First-principles data

| compound | symmetry | system | theory | defect formation energy [eV] |
|---|---|---|---|---|
| La2YRh4Sb3 | P-4m2 | neutral O interstitial, 30-atom supercell, referenced to the pure elements | SevenNet-0 (machine-learned potential) | -2.96 |
| HfCo2Ga | Fm-3m | neutral Co-on-Hf antisite, 32-atom cell, from the pure elements | PBEsol | 2.31 |